Calculated properties

crystal & space group & method & result \\
\hline
stannite Cu$_2$BeSnSe$_4$ & - & r2SCAN+rVV10 & rigidity modulus 31 GPa; E 80 GPa \\
(102) ordered Mg$_{0.25}$Hg$_{0.25}$Zn$_{0.5}$S surface & I-42m & RPBE & H adsorption energy (RPBE) 0.74 eV \\
Sb$_8$O(NO$_3$)(PO$_4$)$_7$ & Cm & rev-vdW-DF2 & computed band gap 2.2 eV \\
CuGe$_2$P$_3$ & Cc & r2SCAN+rVV10 & mean atomic volume 19 Å³/atom \\
LaRuGa2 & Pnma & r2SCAN+rVV10 & computed band gap 0.0 eV \\
(110) ordered SbTe$_{0.5}$Se$_{2.5}$ surface & Cmcm & r2SCAN+rVV10 & surface energy per unit area 0.1 J/m2 \\
Cs$_2$Sn$_2$O$_3$ & I2$_1$3 & HSE06 hybrid DFT & computed minimum vertical gap between the valence and conduction bands 2.22 eV; computed SOC-corrected band gap 2.12 eV \\
Fe5Pd & Cmmm & r2SCAN meta-GGA & ΔE$_f$ 0.0 eV per atom \\